First-principles data

Compound	Symmetry	Functional	Result
Ni4TiSi3	Cmm2	hybrid DFT (HSE06)	calculated band gap E_g 0.00 eV
Rb2HgF6	Fm-3m	DFT (r2SCAN)	density of states within about 0.2 eV of the Fermi energy 0.960 states/eV per atom